DFT results

Q: What does harmonic transition-state theory on RPBE//rev-vdW-DF2 give for the reaction RhCl3* → RhCl2* + Cl* on Si-terminated MnP-type RhSi(011) (axes b < a < c) precovered with 3.8 N(CH3)2 per nm² (1.58 nm² cell) (remark: the layer rearranges into a higher form than its reference, and a lower one may exist; may be too fast, as any rise to the separated fragments isn't counted)?
A: The decadic logarithm of the reactive sticking coefficient at 300 °C in the absence of blocking by the layer is 0.0.

Task: estimate the HSE06 on r2SCAN geometries result for a Zn atom (bonded to 3 O; to 4 O without the defect; 2.73 Å from the defect) at interstitial H (charge -1; as H on metal; nearest metals Zn at 1.6 Å, Zn at 1.7 Å, Zn at 2.7 Å, Zn at 3.0 Å and Zn at 3.0 Å) in amorphous indium gallium zinc oxide with an atomic ratio of In:Ga:Zn = 1:3:6 (remark: such values missed their lab check; a learned potential made the glass; usually not the lowest form at this charge; the sign means little, as η is near 1).
Answer: ⁶⁷Zn C_Q -42.7 MHz

Task: estimate the RPBE//r2SCAN+rVV10 result for the reaction H* + H* → H2(g) (recombinative desorption) at two neighbouring top atoms (B-H and Ga-H) on hydrogen-covered GaN(0001) (three out of four top-layer atoms carry H, 1.05 nm² simulation cell) (remark: not checked against measurements).
Answer: energy change of reaction, final state = separated products 1.23 eV, energy of reaction to the adsorbed products (desorption not included) 1.29 eV and ΔE_des of the gaseous product -0.06 eV

Q: What does r2SCAN+rVV10 give for a Cl atom (in Cl4Mo; bonded to Mo) of reacted MoCl5 (split into Cl4Mo (on Ru) and Cl (on Ru)) on O(2×2)/Ru(0001) surface with hcp-site O at 1/4 ML coverage (coverage 0.99 × 10¹⁴ cm⁻²) (remark: other products may be lower)?
A: The length of the Cl–Mo bond is 2.31 Å and the height relative to the topmost heavy atom of the surface before adsorption is 3.4 Å.